DFT results

F adatom on Ti(0001)
functional: DFT (PBEsol)
remark: the program warned about an electronic state
d_min(adatom–Ti) at the saddle point of the lowest-energy hopping path: 2.00 angstrom
hTS of the easiest hop (zero at the clean surface's outermost atom): 1.40 angstrom
size of the adatom's Hirshfeld spin moment at the activated state of the easiest hop: 0.00 μ_B

single Ni adatom on a clean TiN(111) slab terminated by Ti
functional: rev-vdW-DF2
remark: the program warned about an electronic state
d_min(adatom–Ti) at the saddle point of the lowest-energy hopping path: 2.33 angstrom
hTS of the easiest hop (zero at the clean surface's outermost atom): 1.77 angstrom
Bader charge at the saddle point for the most favorable hop: -0.81 e
size of the adatom's Hirshfeld spin moment at the activated state of the easiest hop: 0.28 μ_B